## Rh3IrAl4 [P4/mmm]
GGA-PBEsol results
ΔH_f: -1.05 eV atom⁻¹

## tetragonal Zr₂CoNiBi₂ [P-4m2]
MACE-MPA-0 (machine-learned potential) results
polycrystalline shear modulus in the Voigt-Reuss-Hill approximation: 62.62 GPa
polycrystalline Young's modulus (Hill): 162.2 GPa
elastic tensor component C11: 215.3 GPa
elastic tensor component C12: 106.7 GPa
elastic tensor component C13: 78.83 GPa
elastic tensor component C33: 231.1 GPa

## tetragonal TiNi₂Pt [P4/mmm]
N12-SX results
average Fermi velocity: 4.464 10⁵ m/s

## AuCuZn2 [Pmmn]
r²SCAN results
distance from Zn to its farthest first-shell neighbor: 2.797 angstrom

## monoclinic La₂AlLuO₆ [Pm], under uniaxial strain of +1% in the [001] direction
GGA-PBEsol results
calculated min. direct gap: 3.487 eV

## orthorhombic K₂TeI₂Br₂ [Fmmm]
HSE results
volume per atom: 41.1 Å^3/atom

## SrB2O4 [Cccm]
MACE-MPA-0 (machine-learned potential) results
lowest zone-center optical phonon frequency (negative if imaginary): 30.97 cm-1

## Ga5N3As2 [C2]
r²SCAN results
ΔH_f: -0.34 eV atom⁻¹

## tetragonal CuAgB₂Se₄ [I-4], +1.5% (001) biaxial strain
PET-MAD-S 1.6 (machine-learned potential) results
volume per atom: 18.2 Å^3/atom

## monoclinic SOCl₂ [P2₁/m]
r2SCAN+D3(BJ) results
calculated density: 2.066 g/cc
average nearest-neighbour interatomic distance: 1.768 angstrom
unit cell dimension a: 4.317 angstrom
unit-cell edge length b: 10.20 angstrom
lattice constant c: 4.354 angstrom
angle β between the conventional lattice vectors a and c: 94.46 degrees

## tetragonal YbMn₂Ge₂ [I4/mmm], +1.6% equibiaxial strain in (001), other strain components zero
GGA-PBEsol results
remark: not the ground state; 4f levels left out
calculated VBM–CBM gap: 0.00 eV

## monoclinic Fe₂Rh₃Pt₂ [C2/m]
HSE results
remark: not the ground state
calculated VBM–CBM gap: 0.00 eV